First-principles data

When orthorhombic Ni3Cu3In2 (Pmm2) is calculated with DFT-LDA, the electronic density of states near the Fermi level (within about 0.2 eV) is 0.499 states/eV per atom.
We ran GGA-PBE on orthorhombic MnFePd3Ni3 (Amm2) ([010] axis strained by +1.5%, remaining dimensions unchanged) and found that its electronic density of states near the Fermi level (within about 0.2 eV) is 0.712 states/eV per atom, its spin polarization near the Fermi level is -50.67 %, its largest atomic spin magnetic moment is 3.707 Bohr magnetons, its total energy per atom referenced to zero strain is 2.137 meV per atom and its uniaxial stress σ (positive in tension) is 3.395 GPa.